{"formula": "Ca3SnH2", "sg": "Cmcm", "xc": "r²SCAN", "average self-force constant of Ca [N/m]": 78, "average self-force constant of Sn [N/m]": 59, "average self-force constant of H [N/m]": 58}
{"formula": "Sb2Te3", "sg": "C2/m", "case": "positive charge carriers (holes)", "xc": "HSE06 with spin–orbit coupling", "peak thermoelectric power factor per relaxation time at 300 K for a thermopower magnitude of 100 μV/K or more [×10¹⁰ W/(m K² s)]": 7.1}